Formula; Space group; Functional; Result
V3Si2; P4/mbm; r2SCAN; "nearest neighbours (Si–Si) 2.34 Å; nearest neighbours (V–Si) 2.41 Å"
SrAu3Si; I4mm; r2SCAN; formation energy -0.59 eV/atom
rock-salt CrN; Fm-3m; r2SCAN shifted to the HSE06 gap; "direct absorption at 589 nm 9.5 per μm; efficiency of an ideal solar cell 0.5 μm thick by direct absorption 17.9 %"
Sc5Ni6Al; Immm; r2SCAN; states at the Fermi level 0.60 per eV per atom
CuGaRhO4; P4122; r2SCAN+U; calculated least direct gap 0.31 eV
Zr5Al3C; P63/mcm; r2SCAN; states at the Fermi level 0.69 per eV per atom
CaZn2(O2)(PO4)2; C2/c; r2SCAN; "elastic constant (C44) 26.8 GPa; elastic constant (C55) 20.5 GPa; elastic constant (C66) 9.5 GPa; elastic constant (C15) 5.7 GPa; elastic constant (C25) 0.0 GPa; elastic constant (C35) 11.3 GPa"
C2H12CuN8O8; C2/c; r2SCAN+rVV10; "mean Bader basin volume (Cu) 10.4 Å³; mean Bader basin volume (C) 6.8 Å³; mean Bader basin volume (O) 15.0 Å³; mean Bader basin volume (N) 10.6 Å³; mean Bader basin volume (H) 3.3 Å³"
Ag4MnTe4; I-42m; r2SCAN+rVV10; bulk modulus 45 GPa
marcasite-type nickel diselenide; -; r2SCAN; Curie Weiss temperature -561 K
BaLuCuTe2Se; Cmcm; r2SCAN+rVV10; distance to the next valence band 0.05 eV
C3H5N5O2; C2/c; r2SCAN+rVV10; "electron density of states mass 9.3 m_e; effective density of conduction states at 300 K 7.2e+20 per cm³; distance to the next conduction band 0.00 eV; hole mass 15 m_e; hole density of states mass 15 m_e; effective density of valence states at 300 K 1.5e+21 per cm³"
La3Ni4Zn2; C2/m; r2SCAN; "interband ε2 (0.5 eV) 78; interband ε2 (0.75 eV) 61; interband ε2 (1 eV) 37; interband ε2 (1.25 eV) 30; interband ε2 (1.5 eV) 24; interband ε2 (2 eV) 20"
La2Ni4Zn5; Fmmm; r2SCAN; "colour CIELAB (L*) 77; colour CIELAB (a*) 1; colour CIELAB (b*) -2; colour CIELAB (C*) 2"
Pd7Cu3; C2/m; r2SCAN; "states at the Fermi level per eV per atom of its element (Pd 4d) 1.17; states at the Fermi level per eV per atom of its element (Cu 3d) 0.25"
Rb2VF5; P4/mmm; r2SCAN+U; volume 19.0 Å³/atom